First-principles data

According to optB88-vdW//rev-vdW-DF2, Ru(C₂H₄)Cl₃ on Ru(0001) (remark: the same calculation in rev-vdW-DF2 missed its lab check; some starts fell apart, so it may be short-lived) has a formation energy referenced to solid Ru and gas-phase CH₄, HCl and H₂ of -2.00 eV.